First-principles data

Compound & Functional & Remark & Result \\
\hline
amorphous Co59B30Zr11 & DFT (r2SCAN) & a learned potential made the glass & harmonic lattice specific heat CV at 100 K 0.209 kJ/(kg K); harmonic lattice specific heat CV at 150 K 0.301 kJ/(kg K); harmonic lattice specific heat CV at 200 K 0.361 kJ/(kg K); harmonic lattice specific heat CV at 250 K 0.402 kJ/(kg K); harmonic lattice specific heat CV at room temperature 0.430 kJ/(kg K); harmonic lattice specific heat CV at 400 K 0.463 kJ/(kg K) \\
amorphous germanium aluminum oxide (Al/(Ge+Al) = 0.16) & r²SCAN+rVV10 & a learned potential made the glass & harmonic lattice specific heat CV at 500 K 0.646 kJ/(kg K); harmonic lattice specific heat CV at 600 K 0.676 kJ/(kg K) \\
amorphous Si0.24C0.76:H (25 at.% H, mass density 2.700 g cm⁻³) & r²SCAN+rVV10 & a learned potential made the glass; the glass is under strong stress & harmonic lattice specific heat CV at 100 K 0.157 kJ/(kg K); harmonic lattice specific heat CV at 150 K 0.315 kJ/(kg K); harmonic lattice specific heat CV at 200 K 0.478 kJ/(kg K); harmonic lattice specific heat CV at 250 K 0.637 kJ/(kg K); harmonic lattice specific heat CV at room temperature 0.785 kJ/(kg K); harmonic lattice specific heat CV at 400 K 1.04 kJ/(kg K) \\
amorphous La77Lu23 oxide & r²SCAN+rVV10 & a learned potential made the glass & harmonic lattice specific heat CV at 100 K 0.163 kJ/(kg K); harmonic lattice specific heat CV at 150 K 0.226 kJ/(kg K); harmonic lattice specific heat CV at 200 K 0.267 kJ/(kg K); harmonic lattice specific heat CV at 250 K 0.294 kJ/(kg K); harmonic lattice specific heat CV at room temperature 0.311 kJ/(kg K); harmonic lattice specific heat CV at 400 K 0.332 kJ/(kg K) \\
amorphous Al-B-Si-O-N (cation ratio Al:B:Si = 49:39:12, N/(N+O) = 0.35) & r²SCAN+rVV10 & a learned potential made the glass & harmonic lattice specific heat CV at 500 K 1.08 kJ/(kg K); harmonic lattice specific heat CV at 600 K 1.16 kJ/(kg K) \\
amorphous Ge11Se89 & r²SCAN+rVV10 & a learned potential made the glass & harmonic lattice specific heat CV at 100 K 0.225 kJ/(kg K); harmonic lattice specific heat CV at 150 K 0.265 kJ/(kg K); harmonic lattice specific heat CV at 200 K 0.286 kJ/(kg K); harmonic lattice specific heat CV at 250 K 0.296 kJ/(kg K); harmonic lattice specific heat CV at room temperature 0.303 kJ/(kg K); harmonic lattice specific heat CV at 400 K 0.309 kJ/(kg K) \\
amorphous Ta94Hf6 oxide & r²SCAN+rVV10 & a learned potential made the glass & harmonic lattice specific heat CV at 500 K 0.345 kJ/(kg K); harmonic lattice specific heat CV at 600 K 0.358 kJ/(kg K) \\
amorphous AlTeOx (Al:Te = 75:25) & r²SCAN+rVV10 & a learned potential made the glass & harmonic lattice specific heat CV at 100 K 0.199 kJ/(kg K); harmonic lattice specific heat CV at 150 K 0.320 kJ/(kg K); harmonic lattice specific heat CV at 200 K 0.423 kJ/(kg K); harmonic lattice specific heat CV at 250 K 0.507 kJ/(kg K); harmonic lattice specific heat CV at room temperature 0.572 kJ/(kg K); harmonic lattice specific heat CV at 400 K 0.660 kJ/(kg K) \\
amorphous hafnium titanium oxide (Hf0.59Ti0.41O2) & r²SCAN+rVV10 & a learned potential made the glass & harmonic lattice specific heat CV at 100 K 0.139 kJ/(kg K); harmonic lattice specific heat CV at 150 K 0.214 kJ/(kg K); harmonic lattice specific heat CV at 200 K 0.275 kJ/(kg K); harmonic lattice specific heat CV at 250 K 0.320 kJ/(kg K); harmonic lattice specific heat CV at room temperature 0.354 kJ/(kg K); harmonic lattice specific heat CV at 400 K 0.397 kJ/(kg K) \\
amorphous Si–C–O (75 at.% Si, 17 at.% C and 8 at.% O, mass density 2.451 g cm⁻³) & r²SCAN+rVV10 & a learned potential made the glass & harmonic lattice specific heat CV at 100 K 0.260 kJ/(kg K); harmonic lattice specific heat CV at 150 K 0.432 kJ/(kg K); harmonic lattice specific heat CV at 200 K 0.566 kJ/(kg K); harmonic lattice specific heat CV at 250 K 0.666 kJ/(kg K); harmonic lattice specific heat CV at room temperature 0.741 kJ/(kg K); harmonic lattice specific heat CV at 400 K 0.838 kJ/(kg K) \\
amorphous AlSiZrOx (Al:Si:Zr = 73:16:11) & r²SCAN+rVV10 & a learned potential made the glass & harmonic lattice specific heat CV at 500 K 0.903 kJ/(kg K); harmonic lattice specific heat CV at 600 K 0.952 kJ/(kg K) \\
amorphous In63Ga29Sn8 oxide & r²SCAN+rVV10 & a learned potential made the glass & harmonic lattice specific heat CV at 100 K 0.172 kJ/(kg K); harmonic lattice specific heat CV at 150 K 0.251 kJ/(kg K); harmonic lattice specific heat CV at 200 K 0.312 kJ/(kg K); harmonic lattice specific heat CV at 250 K 0.356 kJ/(kg K); harmonic lattice specific heat CV at room temperature 0.388 kJ/(kg K); harmonic lattice specific heat CV at 400 K 0.429 kJ/(kg K) \\
amorphous ZrAlNbYOx (Zr:Al:Nb:Y = 36:26:23:15) & r²SCAN+rVV10 & a learned potential made the glass & harmonic lattice specific heat CV at 500 K 0.608 kJ/(kg K); harmonic lattice specific heat CV at 600 K 0.630 kJ/(kg K) \\
amorphous As–Sb–Te (33 at.% As, 32 at.% Sb and 35 at.% Te) & r²SCAN+rVV10 & a learned potential made the glass & harmonic lattice specific heat CV at 500 K 0.228 kJ/(kg K); harmonic lattice specific heat CV at 600 K 0.228 kJ/(kg K) \\
amorphous Sb39S34Se27 & r²SCAN+rVV10 & a learned potential made the glass & harmonic lattice specific heat CV at 500 K 0.306 kJ/(kg K); harmonic lattice specific heat CV at 600 K 0.308 kJ/(kg K) \\
amorphous Ga-In-Zn-O (cation ratio Ga:In:Zn = 65:27:8) & r²SCAN+rVV10 & a learned potential made the glass & harmonic lattice specific heat CV at 100 K 0.191 kJ/(kg K); harmonic lattice specific heat CV at 150 K 0.282 kJ/(kg K); harmonic lattice specific heat CV at 200 K 0.353 kJ/(kg K); harmonic lattice specific heat CV at 250 K 0.406 kJ/(kg K); harmonic lattice specific heat CV at room temperature 0.445 kJ/(kg K); harmonic lattice specific heat CV at 400 K 0.495 kJ/(kg K) \\